1. Cu16Mg7Sn8Te32Ti in I-42m: r²SCAN+rVV10 K0 50 GPa
2. AuCu3-type YSn3 in Pm-3m, (211) surface: r²SCAN surface energy per unit area 0.53 J m⁻²
3. CaMgS2 in R-3m: HSE volume 20.2 A^3/atom
4. ZnNiSi2O6 in C2/c: HSE calculated E_gap 5.28 eV
5. ordered Cs2Hg0.875Zn0.125IBr3(11-1) surface in Cm: r²SCAN surface energy per unit area 0.11 J m⁻²
6. CdCu2Se2SiTe2 in C2: r²SCAN calculated density 5.63 g/cc, cohesive energy 3.23 eV atom⁻¹
7. Se3Zr in P2_1/m: r²SCAN+D4 K0 34 GPa
8. O7Sr2Ta2 in Cmcm: HSE minimum direct CB1–CB2 splitting near the CBM (HSE06, up to 5 eV) 0.24 eV
9. La3Sn(221) surface in Pm-3m: r²SCAN ΔE_ads of undissociated NH3 at the r²SCAN level -0.83 eV
10. Cu4ThZn2(112) surface in I4/mmm: r²SCAN work function φ 3.74 eV
11. wurtzite-derived Mg2N3Sb in Cmc2_1, start: r²SCAN: G0W0@r²SCAN smallest direct energy gap from single-shot GW with r²SCAN orbitals and eigenvalues 3.08 eV, ΔEg (direct minus fundamental, G0W0 from r²SCAN) 0.00 eV
12. IrLa2Si3 in P6/mmm: r²SCAN calculated E_gap 0.00 eV
13. Sc2CoCuSn2 in P3m1: r²SCAN K0 88 GPa
14. La9Ni5O19 in Fmm2: r²SCAN calculated density 6.56 g/cc, energy relative to the most stable decomposition products 56 meV atom⁻¹, cohesive energy 6.25 eV atom⁻¹
15. CoCu2O4 in Fd-3m, oxygen self-interstitial: r²SCAN+U Eb of one added O atom -1.68 eV, ΔV on adding one O atom 9.2 Å³, Δμ_tot of the cell upon incorporation of a single O atom 0.02 Bohr magnetons, magnitude of ΔV on incorporation of one O atom 9.19 Å³
16. AlAsSZn in R3m: r²SCAN+rVV10 lowest hole effective mass in any crystal direction 0.38 m_0, hole effective mass in the heaviest direction 2.39 m_0, depth of the highest opposite-spin valence state below the valence band maximum 0.00 eV, separation ΔE between the top valence band and the next lower band at the hole band edge 0.00 eV
17. Bi2FeNaO6(0001) surface in R3: r²SCAN+U (remark: may be polar) surface energy per unit area 0.70 J m⁻²
18. N5Sc4Ta(101) surface in C2/m: r²SCAN+rVV10 work function φ 2.18 eV
19. Cu2Se3Zr in C2/m: r²SCAN calculated density 5.93 g/cc, energy relative to the most stable decomposition products -20 meV atom⁻¹, cohesive energy 4.40 eV atom⁻¹
20. C5Hf5Ti in C2/m, carbon self-interstitial: r²SCAN Eb of one added C atom 2.82 eV, ΔV on adding one C atom 1.4 Å³, Δμ_tot of the cell upon incorporation of a single C atom 0.00 Bohr magnetons
21. CuZn5Zr(111) surface in P4/mmm: r²SCAN work function φ 4.02 eV
22. Bi2Si3O9 in P63/m: r²SCAN with spin-orbit coupling r2SCAN spin splitting at the valence band maximum 0.000 meV, linear spin-splitting coefficient at the valence band maximum (r2SCAN) 0.00 eV Å, r2SCAN Rashba fraction of the VBM spin texture 0.00 %, CB-edge spin splitting Δc from r2SCAN 0.000 meV, r²SCAN linear spin-splitting constant α_CBM 0.00 eV Å
23. Gd3Sn in Pm-3m: r²SCAN total magnetic moment per atom 5.97 μ_B/atom
24. BMn2O4 in P2_1/c: r²SCAN+U volume increase of the Li-filled structure relative to the unfilled host 25.2 %, average lithium insertion voltage 1.77 V, decomposition energy after filling with lithium (negative if stable) 82 meV atom⁻¹, number of Li atoms inserted per formula unit 1, mean binding energy of lithium atoms in the host's interstices 1.77 eV